Crystal, Symmetry, Theory, E_form [eV per atom], expt.
HgNiF₅, #15, r²SCAN+U, -1.7, -
CuRh₂O₆, #58, DFT-r2SCAN, -0.8, -
Ag₂ScVS₄, #12, DFT-r2SCAN, -1.1, -
CuPN2, R-3m, r²SCANh, -0.1, -
V₂As, #59, DFT-r2SCAN, -0.6, -
ThIr3B2, P6/mmm, DFT-PBEsol, -0.7, -
palladous chloride (PdCl₂), #74, r²SCAN+rVV10, -0.6, PdCl2 (phase not stated): formation enthalpy = -199 kJ/mol (298 K)
TaNiPt₂, #139, DFT-r2SCAN, -0.7, -